Crystal & Space group & Theory & Result \\
\hline
CaSeS & Cc & MACE-MPA-0 (machine-learned potential) & G$_{VRH}$ 11.51 GPa; E$_{VRH}$ 30.09 GPa \\
HfAlC$_2$ & P4/mmm & PET-OMAD-S (machine-learned potential) & G$_{VRH}$ 109.4 GPa; E$_{VRH}$ 280.1 GPa; C11 402.1 GPa; C12 140.6 GPa; C13 111.1 GPa; C33 384.8 GPa \\
Cd$_6$ZnS$_7$ & I$\bar{4}$m2 & PET-OMat-S+D3(BJ) (machine-learned potential) & G$_{VRH}$ 18.11 GPa; E$_{VRH}$ 49.42 GPa; C11 90.37 GPa; C12 36.99 GPa; C13 54.34 GPa; C33 74.86 GPa \\
NbReSi$_4$ & C2/m & PET-OMAD-S (machine-learned potential) & G$_{VRH}$ 143.6 GPa; E$_{VRH}$ 345.9 GPa; polycrystalline Poisson's ratio ν (Hill average) 0.204; speed of sound (longitudinal, polycrystalline) 6.950 km/s; transverse wave speed c$_T$ in a polycrystalline solid 4.239 km/s; θ$_D$ from the mean sound velocity 584.6 K \\
Ta2CrMoP4 & Pm & PET-OMat-S (machine-learned potential) & G$_{VRH}$ 83.04 GPa; E$_{VRH}$ 208.2 GPa; polycrystalline Poisson's ratio ν (Hill average) 0.254; speed of sound (longitudinal, polycrystalline) 5.360 km/s; transverse wave speed c$_T$ in a polycrystalline solid 3.079 km/s; θ$_D$ from the mean sound velocity 412.7 K \\
Pt$_3$IrGe$_2$Si$_2$ & Pm & PET-OMat-S (machine-learned potential) & G$_{VRH}$ 65.67 GPa; E$_{VRH}$ 174.3 GPa; polycrystalline Poisson's ratio ν (Hill average) 0.327; speed of sound (longitudinal, polycrystalline) 4.458 km/s; transverse wave speed c$_T$ in a polycrystalline solid 2.260 km/s; θ$_D$ from the mean sound velocity 300.5 K \\
Mn$_3$Co$_3$Si$_2$ & P$\bar{4}$m2 & PET-OMat-S (machine-learned potential) & G$_{VRH}$ 79.92 GPa; E$_{VRH}$ 198.1 GPa; C11 194.5 GPa; C12 127.8 GPa; C13 78.94 GPa; C33 188.9 GPa \\
HfTi$_3$Nb$_2$N$_6$ & P4/mmm & PET-OMat-S (machine-learned potential) & G$_{VRH}$ 131.0 GPa; E$_{VRH}$ 337.8 GPa; C11 453.6 GPa; C12 232.8 GPa; C13 135.2 GPa; C33 493.6 GPa \\